B1 Mg3 N3 in P4/mmm (at 5 GPa) was studied in LDA (remark: without LO-TO splitting), where its top zone-centre optical mode equals 1795 cm⁻¹. Within r²SCAN, C40 VSi2 in P6222 (-1% biaxial strain in the (11-20) plane) (remark: without LO-TO splitting) is found to have a top zone-centre optical mode of 447 cm⁻¹. Experiment gives unstrained BeO (bromellite, P63mc) a highest zone-centre phonon of 1097 cm⁻¹ (Raman). Within GGA-PBEsol, zinc-blende BeO (-1.5% biaxial strain in the (001) plane) (remark: without LO-TO splitting) is found to have a top zone-centre optical mode of 741 cm⁻¹. Within GGA-PBEsol, Ag1 Hg2 Sc1 Se4 in I-42m (on the lattice of AgHg2AlSe4) (remark: without LO-TO splitting) is found to have a top zone-centre optical mode of 286 cm⁻¹. Within GGA-PBEsol, As2 Ba1 P1 in C2/m (remark: without LO-TO splitting) is found to have a top zone-centre optical mode of 421 cm⁻¹. Within PET-OMat-S (machine-learned potential), Ge2 La2 Sc1 Zr1 in Immm (remark: without LO-TO splitting) is found to have a top zone-centre optical mode of 220 cm⁻¹. As2 Ba2 Mn1 O2 Zn2 in I4/mmm (+1% biaxial strain in the (001) plane, other dimensions held) was studied in GGA-PBEsol (remark: without LO-TO splitting), where its top zone-centre optical mode equals 360 cm⁻¹. Within GGA-PBEsol, NbRhCo2 in P4/mmm (remark: without LO-TO splitting) is found to have a top zone-centre optical mode of 251 cm⁻¹.